Simulation summary

With BEEF-vdW on rev-vdW-DF2 geometries, we obtain for an ordered monolayer of the phosphonic acid C18H39O3P (R-PO(OH)2 → RPO3* + H2, R = octadecyl) on clean W(110) (2-molecule cell, 4.04 molecules/nm²) (remark: not checked against measurements) an energy of reaction per attached molecule starting from the unfunctionalised substrate and the gas (negative if downhill) of -4.09 eV and a WF of the uncoated surface of 5.07 eV.

With rev-vdW-DF2, we obtain for an ordered monolayer of the sulfonic acid C18H38O3S (R-SO3H → RSO3* + ½ H2, R = octadecyl) on clean Mo(110) (1-molecule cell, 3.58 molecules/nm²) (remark: not checked against measurements) an energy of reaction per attached molecule starting from the unfunctionalised substrate and the gas (negative if downhill) of -3.91 eV, a monolayer formation energy per unit area from the uncoated surface and the gas (negative if favourable) of -14.0 eV/nm² and a WF of the uncoated surface of 4.82 eV.

Calculations on an ordered monolayer of the alcohol C12H26O (R-OH → RO* + H*, R = dodecyl, H* on a surface anion) on bare anatase TiO2(101) (3.45 molecules per nm², 2 per cell) with optB88-vdW on rev-vdW-DF2 geometries (remark: not checked against measurements; protons moved, so the layer isn't quite the equation's product) yield an energy of reaction per attached molecule starting from the unfunctionalised substrate and the gas (negative if downhill) of -2.35 eV.

Calculations on an ordered monolayer of the phosphonic acid C10H6F17O3P (R-PO(OH)2 → RPO3H* + H*, R = 1H,1H,2H,2H-perfluorodecyl, H* on a surface anion) on unmodified Cu<sub>2</sub>O (111) surface (1-molecule cell, 3.23 molecules/nm²) with BEEF-vdW on rev-vdW-DF2 geometries (remark: not checked against measurements; a non-stoichiometric surface may be more stable; includes a rearrangement of the surface) yield an energy of reaction per attached molecule starting from the unfunctionalised substrate and the gas (negative if downhill) of -2.94 eV.

Calculations on an ordered monolayer of the alcohol C4H10O (R-OH → RO* + H*, R = butyl, H* on a surface anion) on clean monoclinic HfO<sub>2</sub>(-111) (2-molecule cell, 4.58 molecules/nm²) with optB88-vdW on rev-vdW-DF2 geometries (remark: not checked against measurements; protons moved, so the layer isn't quite the equation's product) yield an energy of reaction per attached molecule starting from the unfunctionalised substrate and the gas (negative if downhill) of -1.88 eV.

With optB88-vdW on rev-vdW-DF2 geometries, we obtain for an ordered monolayer of the phosphonic acid C8H19O3P (R-PO(OH)2 → RPO3H* + ½ H2, R = octyl) on clean Ru(0001) (2-molecule cell, 4.54 molecules/nm²) (remark: not checked against measurements) an energy of reaction per attached molecule starting from the unfunctionalised substrate and the gas (negative if downhill) of -3.02 eV.

Calculations on an ordered monolayer of the alcohol C4H10O (R-OH → RO* + ½ H2, R = butyl) on clean Cu(111) (2-molecule cell, 5.21 molecules/nm²) with BEEF-vdW on rev-vdW-DF2 geometries (remark: not checked against measurements) yield an energy of reaction per attached molecule starting from the unfunctionalised substrate and the gas (negative if downhill) of -0.07 eV and a WF of the uncoated surface of 4.99 eV.

With r2SCAN+rVV10 on rev-vdW-DF2 geometries, we obtain for an ordered monolayer of the aminosilane C10H17NSi (O-H* + R-SiMe2(NMe2) → O-SiMe2R* + HNMe2, R = phenyl) on hydroxylated α-Al<sub>2</sub>O<sub>3</sub>(0001) slab with 15.3 bridging OH per nm² of surface (2-molecule cell, 2.56 molecules/nm²) (remark: not checked against measurements) an energy of reaction per attached molecule starting from the unfunctionalised substrate and the gas (negative if downhill) of -0.44 eV.